Calculated properties

reaction Al(CH₃CH(CH₂)CH₃)2* + ZrF₄* → Al(CH₃CH(CH₂)CH₃)2F* + ZrF₃* on Al-terminated D023-ZrAl₃(110) | harmonic transition-state theory on optB88-vdW//rev-vdW-DF2 (remark: the same calculation in rev-vdW-DF2 missed its lab check on barriers; the saddle has no imaginary mode on a rigid slab) | log10 k_fwd (s⁻¹ per site, unit coverages) at 200 °C 4.3 | log10 k_fwd (s⁻¹ per site, unit coverages) at 300 °C 5.9 | log10 k_fwd (s⁻¹ per site, unit coverages) at 400 °C 7.1 | lg(k_rev/s⁻¹) at 300 °C, site-normalised, unit coverages 10.3
the reaction CH3CH(CH2)CH3* → CH3C(CH2)CH3* + H* on Al/Cu-terminated η2-CuAl(001) (axes b < c < a) | harmonic transition-state theory on r2SCAN+rVV10//rev-vdW-DF2 (remark: the same calculation in rev-vdW-DF2 missed its lab check on barriers; the barrier may be too low, as DFT didn't follow the whole path) | 200 °C forward rate constant, log10(k/s⁻¹) 3.2 | 300 °C forward rate constant, log10(k/s⁻¹) 5.0 | 400 °C forward rate constant, log10(k/s⁻¹) 6.2 | lg(k_rev/s⁻¹) at 300 °C, site-normalised, unit coverages 8.0
reaction Ru(C6H6)(tmm)* → Ru(C6H6)* + tmm* on Ru(0001) precovered with 10.1 H per nm², 1.59 nm² cell, tmm: trimethylenemethane | harmonic transition-state theory on r2SCAN+rVV10//rev-vdW-DF2 (remark: the same calculation in rev-vdW-DF2 missed its lab check on clean surfaces' barriers; the barrier may be too high, as the path starts above the reactants' lowest state; the search may have missed a lower arrangement of the layer; the path may rise further; only an estimate, as no saddle converged; may be too fast, as any rise to the separated fragments isn't counted) | 200 °C forward rate constant, log10(k/s⁻¹) 3.2 | 300 °C forward rate constant, log10(k/s⁻¹) 4.9 | 400 °C forward rate constant, log10(k/s⁻¹) 6.1
CH₃CH(a) → CH₃C(a) + H(a) on Ti₅Si₃(0001)-Si/Ti | harmonic transition-state theory on RPBE//rev-vdW-DF2 (remark: the program warned about an electronic state) | 200 °C forward rate constant, log10(k/s⁻¹) 8.4 | 300 °C forward rate constant, log10(k/s⁻¹) 9.2 | 400 °C forward rate constant, log10(k/s⁻¹) 9.8 | lg(k_rev/s⁻¹) at 300 °C, site-normalised, unit coverages 0.0